First-principles data

According to r²SCAN+rVV10//rev-vdW-DF2, the reaction H2O* + O* → 2 OH* on Ru(0001) precovered with 9.8 CO per nm² (1.02 nm² cell) (remark: not checked against measurements) has a ΔE_rxn (species adsorbed separately) of -0.02 eV.
At the r²SCAN+rVV10//rev-vdW-DF2 level, Al(CH3)Br2(ads) → AlBr2(ads) + CH3(ads) on Mo(111) (remark: this method puts whole depositions too far uphill) shows a ΔE_rxn (species adsorbed separately) of 0.08 eV.